Computed values

CuGaAlO4 [P4122], at 300 K; DFT (r2SCAN); intragrain lattice thermal conductivity along a for a grain size of 100 nm: 7.7 W/(m K); lattice thermal conductivity along the b axis within a single 100 nm grain: 7.7 W/(m K); κL ∥ c (within one 100 nm grain): 5.8 W/(m K)
orthorhombic zinc indium rhodium oxide ZnInRhO₄ [Imma], for T = 300 K; DFT (r2SCAN); intragrain lattice thermal conductivity along a for a grain size of 100 nm: 11 W/(m K); lattice thermal conductivity along the b axis within a single 100 nm grain: 9.3 W/(m K); κL ∥ c (within one 100 nm grain): 8.3 W/(m K)
tetragonal silver indium gallium telluride Ag₂InGaTe₄ [I4̄], for T = 300 K; r2SCAN+rVV10; intragrain lattice thermal conductivity along a for a grain size of 100 nm: 0.92 W/(m K); lattice thermal conductivity along the b axis within a single 100 nm grain: 0.92 W/(m K); κL ∥ c (within one 100 nm grain): 0.80 W/(m K)
MgGaN [P4/nmm], at 600 K; DFT (r2SCAN) (remark: metallic, and in good metals electrons carry most of the heat; the lattice part leaves out scattering by electrons, so may be too high); intragrain lattice thermal conductivity along a for a grain size of 100 nm: 4.1 W/(m K); lattice thermal conductivity along the b axis within a single 100 nm grain: 4.1 W/(m K); κL ∥ c (within one 100 nm grain): 2.9 W/(m K)
trigonal calcium magnesium oxide Ca₂MgO₃ [P3̄m1], for T = 600 K; DFT (r2SCAN); intragrain lattice thermal conductivity along a for a grain size of 100 nm: 4.3 W/(m K); lattice thermal conductivity along the b axis within a single 100 nm grain: 4.3 W/(m K); κL ∥ c (within one 100 nm grain): 4.7 W/(m K)
clinopyroxene NaGe₂VO₆, for T = 300 K; r2SCAN+U; intragrain lattice thermal conductivity along a for a grain size of 100 nm: 3.0 W/(m K); lattice thermal conductivity along the b axis within a single 100 nm grain: 3.2 W/(m K); κL ∥ c (within one 100 nm grain): 4.8 W/(m K)
AgCuHgSnS4 [I-4], at 300 K; DFT (r2SCAN); intragrain lattice thermal conductivity along a for a grain size of 100 nm: 0.79 W/(m K); lattice thermal conductivity along the b axis within a single 100 nm grain: 0.79 W/(m K); κL ∥ c (within one 100 nm grain): 0.60 W/(m K)
monoclinic Gd₂OS₂ [P2₁/c], for T = 300 K; DFT (r2SCAN); intragrain lattice thermal conductivity along a for a grain size of 100 nm: 2.1 W/(m K); lattice thermal conductivity along the b axis within a single 100 nm grain: 2.7 W/(m K); κL ∥ c (within one 100 nm grain): 2.4 W/(m K)
Cs2AlP3O10 [P21/c], at 600 K; DFT (r2SCAN); intragrain lattice thermal conductivity along a for a grain size of 100 nm: 0.52 W/(m K); lattice thermal conductivity along the b axis within a single 100 nm grain: 0.62 W/(m K); κL ∥ c (within one 100 nm grain): 0.78 W/(m K)
orthorhombic titanium germanide Ti₆Ge₅ [Ibam], for T = 600 K; DFT (r2SCAN) (remark: metallic, and in good metals electrons carry most of the heat; by r2SCAN, their part is 4.2 W/(m K) at 300 K; the lattice part leaves out scattering by electrons, so may be too high); intragrain lattice thermal conductivity along a for a grain size of 100 nm: 2.7 W/(m K); lattice thermal conductivity along the b axis within a single 100 nm grain: 2.1 W/(m K); κL ∥ c (within one 100 nm grain): 2.7 W/(m K)
rhombohedral Ba₃Bi(BO₃)₃ [R3̄], for T = 300 K; DFT (r2SCAN); intragrain lattice thermal conductivity along a for a grain size of 100 nm: 0.80 W/(m K); lattice thermal conductivity along the b axis within a single 100 nm grain: 0.80 W/(m K); κL ∥ c (within one 100 nm grain): 1.1 W/(m K)
monoclinic lithium technetium oxide Li₅TcO₆ [C2/m], for T = 300 K; DFT (r2SCAN); intragrain lattice thermal conductivity along a for a grain size of 100 nm: 3.6 W/(m K); lattice thermal conductivity along the b axis within a single 100 nm grain: 3.5 W/(m K); κL ∥ c (within one 100 nm grain): 3.3 W/(m K)
orthorhombic BaTe₂O₆ [Cmcm], for T = 600 K; DFT (r2SCAN); intragrain lattice thermal conductivity along a for a grain size of 100 nm: 1.6 W/(m K); lattice thermal conductivity along the b axis within a single 100 nm grain: 0.46 W/(m K); κL ∥ c (within one 100 nm grain): 1.4 W/(m K)
BaMn2O4 [P21/m], at 600 K; r2SCAN+U; intragrain lattice thermal conductivity along a for a grain size of 100 nm: 5.3 W/(m K); lattice thermal conductivity along the b axis within a single 100 nm grain: 1.7 W/(m K); κL ∥ c (within one 100 nm grain): 1.5 W/(m K)
Ca3Mg2Fe(CO3)6 [P-1], at 600 K; r2SCAN+U; intragrain lattice thermal conductivity along a for a grain size of 100 nm: 2.4 W/(m K); lattice thermal conductivity along the b axis within a single 100 nm grain: 2.1 W/(m K); κL ∥ c (within one 100 nm grain): 2.3 W/(m K)
tetragonal BaC₄O₄ (barium squarate) [I4/mcm], for T = 600 K; DFT (r2SCAN); intragrain lattice thermal conductivity along a for a grain size of 100 nm: 1.2 W/(m K); lattice thermal conductivity along the b axis within a single 100 nm grain: 1.2 W/(m K); κL ∥ c (within one 100 nm grain): 1.9 W/(m K)
AgHg2InTe4 [I-42m], at 300 K; r2SCAN+rVV10; intragrain lattice thermal conductivity along a for a grain size of 100 nm: 0.53 W/(m K); lattice thermal conductivity along the b axis within a single 100 nm grain: 0.53 W/(m K); κL ∥ c (within one 100 nm grain): 0.40 W/(m K)
orthorhombic Co₃V₂O₈ (cobalt(II) orthovanadate) [Cmc2₁], for T = 600 K; r2SCAN+U; intragrain lattice thermal conductivity along a for a grain size of 100 nm: 2.9 W/(m K); lattice thermal conductivity along the b axis within a single 100 nm grain: 2.5 W/(m K); κL ∥ c (within one 100 nm grain): 3.0 W/(m K)
monoclinic Be₂Ge₂AsP₃ [C2], for T = 300 K; DFT (r2SCAN); intragrain lattice thermal conductivity along a for a grain size of 100 nm: 14 W/(m K); lattice thermal conductivity along the b axis within a single 100 nm grain: 13 W/(m K); κL ∥ c (within one 100 nm grain): 14 W/(m K)
tetragonal FeIn₂S₄ (iron diindium tetrasulfide) [I4̄2m], for T = 300 K; r2SCAN+rVV10; intragrain lattice thermal conductivity along a for a grain size of 100 nm: 4.2 W/(m K); lattice thermal conductivity along the b axis within a single 100 nm grain: 4.2 W/(m K); κL ∥ c (within one 100 nm grain): 3.8 W/(m K)
InCrO3 [R-3], at 300 K; r2SCAN+U; intragrain lattice thermal conductivity along a for a grain size of 100 nm: 7.2 W/(m K); lattice thermal conductivity along the b axis within a single 100 nm grain: 7.2 W/(m K); κL ∥ c (within one 100 nm grain): 7.0 W/(m K)
tetragonal Ca₈P₅Cl [I4̄], for T = 600 K; DFT (r2SCAN); intragrain lattice thermal conductivity along a for a grain size of 100 nm: 1.0 W/(m K); lattice thermal conductivity along the b axis within a single 100 nm grain: 1.0 W/(m K); κL ∥ c (within one 100 nm grain): 1.2 W/(m K)
tetragonal Be₂SnGeP₄ [I4̄], for T = 300 K; DFT (r2SCAN); intragrain lattice thermal conductivity along a for a grain size of 100 nm: 11 W/(m K); lattice thermal conductivity along the b axis within a single 100 nm grain: 11 W/(m K); κL ∥ c (within one 100 nm grain): 9.2 W/(m K)
monoclinic cobalt manganese oxide CoMn₂O₆ [C2/m], for T = 600 K; r2SCAN+U+rVV10; intragrain lattice thermal conductivity along a for a grain size of 100 nm: 20 W/(m K); lattice thermal conductivity along the b axis within a single 100 nm grain: 49 W/(m K); κL ∥ c (within one 100 nm grain): 16 W/(m K)